DFT results

HgPt2Se3 [P-3m1] was studied in r²SCAN, where its ε2^inter(3 eV) equals 16 and its ε2^inter(5 eV) equals 7.2.
C6H21Cl3N2 [P21] was studied in r²SCAN+rVV10, where its C 2p orbital occupancy per atom equals 3.1, its centroid of the occupied C 2p PDOS (E_VBM = 0) equals -4.48 eV, its H 1s orbital occupancy per atom equals 0.6, its centroid of the occupied H 1s PDOS (E_VBM = 0) equals -4.67 eV, its N 2p orbital occupancy per atom equals 2.9 and its centroid of the occupied N 2p PDOS (E_VBM = 0) equals -6.09 eV.
As3Ba3Sc [P2_1/c] was studied in r²SCAN+rVV10, where its EFG Vzz (Sc) equals 2.44 ×10²¹ V/m², its electric field gradient asymmetry η at the scandium nucleus equals 0.22, its abs(CQ) for Sc equals 13.0 MHz and its maximum scandium nuclear quadrupole resonance (NQR) frequency equals 2.77 MHz.
KS2Ti [R3m] was studied in r²SCAN, where its Ti local moment equals 0.78 μ_B.
Within r²SCAN shifted to the HSE06 gap, Ca2F2Te [I4/mmm] is found to have a refractive index extrapolated to infinite wavelength of 2.16, an electronic contribution to the dielectric constant of 4.66, a refractive index at 589 nm of 2.28, a Δn (long-wavelength limit) of 0.197, a birefringence at a wavelength of 589 nm of 0.265 and a direct optical absorption onset E_onset at 1 μm⁻¹ of 3.35 eV.
Within r²SCAN, Ba3TeO6 [R-3] is found to have an energy spacing of the two uppermost valence bands of 0.09 eV.
Within r²SCAN+rVV10, BaCaAu4Bi2 [R-3m] is found to have a cell volume per atom of 25.0 Å³/atom.
Within r²SCAN, Al6Sr5 [P-6m2] is found to have a 4d-projected local density of states at the Fermi level per eV per strontium atom of 0.50 and a 3p-projected local density of states at the Fermi level per eV per aluminum atom of 0.56.
CaYPd2Si4 [Amm2] was studied in r²SCAN, where its 3d-projected local density of states at the Fermi level per eV per calcium atom equals 0.26, its 4d-projected local density of states at the Fermi level per eV per yttrium atom equals 0.55, its 4d-projected local density of states at the Fermi level per eV per palladium atom equals 0.17 and its 3p-projected local density of states at the Fermi level per eV per silicon atom equals 0.27.
Mn2NbNi9 [P4/mmm] was studied in r²SCAN, where its nearest-neighbour bond length d(Mn–Ni) equals 2.49 Å, its shortest Ni–Ni bond length equals 2.51 Å and its nearest-neighbour bond length d(Nb–Ni) equals 2.54 Å.
Within r²SCAN, Fe4IrNb [F-43m] is found to have a bare intraband plasma frequency ħω_p of 2.87 eV, a lowest plasmon excitation energy of 17.46 eV, an opaque-surface solar absorptance α_sol of 39 %, a visible light transmittance of a 10 nm film of 14 % and a ⟨ε2^inter⟩ (800–2500 nm) of 51.
CoSiV6 [Pm-3] was studied in r²SCAN, where its DOS(EF) equals 1.28 per eV per atom.
Hf2Be17 [R-3m] was studied in r²SCAN, where its mean Bader effective charge QB of Hf equals 1.38 e.
Within r²SCAN, CuP2 [Pna2_1] is found to have an ε2^inter(3 eV) of 6.5 and an ε2^inter(5 eV) of 9.9.
O19Ta6Te2 [P6_3/m] was studied in r²SCAN+rVV10 shifted to the HSE06 gap, where its ordinary refractive index at 589 nm equals 2.25 and its n (E ∥ c, λ = 589 nm) equals 2.24.
Within r²SCAN, AgMg4Y3 [P4/mmm] is found to have a G of 23.2 GPa, a Young modulus of 59.8 GPa, a lateral contraction ratio ν of 0.29, a crystal density of 3.88 g/cm^3, an incompressibility K of 47.0 GPa and an A^U of 2.0.